Calculated properties

DFT-r2SCAN predicts that a (11-20)-oriented surface of GaO3Sc [P63cm] has a surface energy of 1.1 J/m2. DFT-HSE06 gives Bi2CaTe4 [R-3m] a calculated band-gap energy of 1.4 eV. the bands' velocities (r2SCAN, with PBEsol's spin-orbit correction) predicts that TaMo [Cmmm] has a ħω_p (r²SCAN) of 7.75 eV. a photodiode's simulation (drift-diffusion, with HSE06's gap and AMSET on r2SCAN's bands) gives Ag4O4Si [P42/n] a PD bandwidth of 2.188 GHz, an efficiency-bandwidth product of 2.19 GHz, a saturation current density J_sat of 141.6 A/cm² and a quantum efficiency under 213 nm illumination of 100 %.